PBEsol ΔSCF on r2SCAN+rVV10 geometries predicts that a Br atom (no bond to the surface; accepting 3 H bonds from N) of reacted HBr (split into Br (with no bond to the surface) and H (on N)) on fully NH-covered TiN(111), with NH on the N sites that continue the bulk lattice (coverage 1.08 per nm²) (remark: not checked against measurements; an idealized termination; other products may be lower) has a ΔBE(Br 3d5/2) vs. Br bonded to H in HBr(g) (adsorbate-free surface work function Φ added) of -7.20 eV.

r2SCAN ΔSCF on r2SCAN+rVV10 geometries gives a Br atom (in Br3Ti; bonded to Ti, and to 3 Ru of the surface) of reacted TiBr4 (split into Br3Ti (on O and Ru) and Br (on Ru)) on Ru(0001) with a quarter monolayer of atomic oxygen adsorbed at hcp hollows in a (2×2) arrangement (coverage 0.99 per nm²) (remark: not checked against measurements; other products may be lower) a ΔBE(Br 3d5/2) vs. Br bonded to Ti in TiBr4(g) (adsorbate-free surface work function Φ added) of -1.43 eV, a Br 3d5/2 BE shift, initial-state part (adsorbate-free surface WF added, reference: Br bonded to Ti in gas-phase TiBr4) of 1.18 eV and an electronic relaxation part of the work-function-corrected bromine 3d5/2 XPS shift vs. Br attached to Ti in TiBr4 vapour (Φ of the adsorbate-free surface added) of -2.61 eV.

r2SCAN ΔSCF on r2SCAN+rVV10 geometries predicts that a Br atom (bonded to Br; accepting an H bond from O) of intact adsorbed Br2 on hydroxylated monoclinic HfO2(-111), with 2.3 terminal OH and 2.3 bridging OH per nm² (coverage 0.76 per nm²) (remark: not checked against measurements) has a Br 3d5/2 core-level shift (CLS) from Br bonded to Br in the free Br2 molecule of -2.97 eV, an initial-state term of ΔE_B(Br 3d5/2) relative to Br bonded to Br in gaseous Br2 of -1.04 eV and a screening contribution to the Br 3d5/2 binding energy shift vs. Br bonded to Br in gaseous Br2 of -1.93 eV.

HSE06 ΔSCF on r2SCAN+rVV10 geometries predicts that a Br atom (no bond to the surface; accepting 2 H bonds from O) of reacted HBr (split into Br (with no bond to the surface) and H (on O)) on surface-hydroxylated anatase TiO2(001) (4.7 OH_t/nm²) (coverage 0.78 per nm²) (remark: not checked against measurements; the real surface's full reconstruction is left out; other products may be lower) has a Br 3d5/2 binding energy shift relative to Br bonded to H in gas-phase HBr of -4.58 eV.